When K2NaAlGeS5 (space group P1) is calculated with HSE06, the calculated minimum direct band gap is 3.67 eV. When hexagonal MgTeS3 (space group P63) is calculated with HSE06, the calculated minimum direct band gap is 3.03 eV and the calculated band-gap energy (incl. SOC) is 2.81 eV. When tetragonal ordered Sn0.25Ge0.25Si0.5 (space group I-42d) is calculated with HSE06, the calculated minimum direct band gap is 1.19 eV. We ran HSE06 on tetragonal Li2CN2 (space group I4/mmm) and found that its calculated minimum direct band gap is 4.89 eV. We ran HSE06 on monoclinic LiGa2AlTe3 (space group P2/c) and found that its calculated minimum direct band gap is 0.73 eV and its calculated band-gap energy (incl. SOC) is 0.70 eV. We ran HSE06 on rhombohedral TlPb6BiNiSi6O21 (space group R3c) and found that its calculated minimum direct band gap is 3.69 eV. When tetragonal AgGa2P5 (space group I-42m) is calculated with HSE06+D3, the calculated minimum direct band gap is 1.62 eV, the calculated band-gap energy (incl. SOC) is 1.62 eV, the mass per unit volume is 4.37 g/cm3 and the energy above the convex hull of competing phases is 87 meV per atom. We ran HSE06 on hexagonal NbOF (space group P63mc) and found that its calculated minimum direct band gap is 1.91 eV and its calculated band-gap energy (incl. SOC) is 1.86 eV. We ran HSE06 on orthorhombic TlBaLaSc2Se2S4 (space group Cmmm) and found that its calculated minimum direct band gap is 1.97 eV. When monoclinic Cs2Mo3O10 (space group C2/c) is calculated with HSE06, the calculated minimum direct band gap is 5.15 eV, the mass per unit volume is 3.93 g/cm3 and the energy above the convex hull of competing phases is -23 meV per atom. When YZrCoNiSb2 (space group R3m) is calculated with HSE06, the calculated minimum direct band gap is 1.51 eV. We ran HSE06 on tetragonal Cs2ZnSnTe4 (space group I-42m) and found that its calculated minimum direct band gap is 2.08 eV and its calculated band-gap energy (incl. SOC) is 1.25 eV. When orthorhombic BeSiN2 (space group Pna21) is calculated with HSE06, the calculated minimum direct band gap is 6.66 eV and the mass per unit volume is 3.26 g/cm3. When it is measured, the density is 3.24 g/cm³ (298 K, X-ray). We ran HSE06 on hexagonal RaNbO3 (space group P63/mmc) and found that its calculated minimum direct band gap is 1.06 eV, its mass per unit volume is 8.13 g/cm3 and its energy above the convex hull of competing phases is 34 meV per atom. When Ni2FeF6 (space group Pbcn) is calculated with r2SCAN+U, the calculated minimum direct band gap is 2.71 eV. We ran HSE06 on rhombohedral Cs3Mo2N5 (space group R-3c) and found that its calculated minimum direct band gap is 2.15 eV and its mass per unit volume is 4.68 g/cm3. When monoclinic Li2Ca3NiO6 (space group C2/m) is calculated with HSE06, the calculated minimum direct band gap is 2.67 eV. When Ba2ZnSe3 (space group Pnma) is calculated with HSE06, the calculated minimum direct band gap is 2.61 eV. We ran HSE06 on monoclinic ordered Hf0.5Zr0.5Cl4 (space group Cc) and found that its calculated minimum direct band gap is 4.14 eV and its calculated band-gap energy (incl. SOC) is 4.12 eV. When rhombohedral FeW6O12 (space group R3) is calculated with HSE06, the calculated minimum direct band gap is 1.67 eV and the calculated band-gap energy (incl. SOC) is 1.61 eV. We ran HSE06 on rhombohedral AgScS2 (space group R-3m) and found that its calculated minimum direct band gap is 2.93 eV. We ran HSE06 on tetragonal ZnMnS2 (space group P-4m2) and found that its calculated minimum direct band gap is 3.56 eV. When kyawthuite (BiSbO4) is calculated with HSE06, the calculated minimum direct band gap is 4.41 eV and the calculated band-gap energy (incl. SOC) is 4.10 eV. We ran HSEsol on orthorhombic Tl2GeTe3 (space group Pnma) and found that its calculated minimum direct band gap is 0.85 eV, its mass per unit volume is 7.59 g/cm3 and its energy above the convex hull of competing phases is -13 meV per atom. When Tl2GeTe3 (orthorhombic) is measured, the density is 7.61 g/cm³ (single crystal, calculated from lattice parameters, X-ray).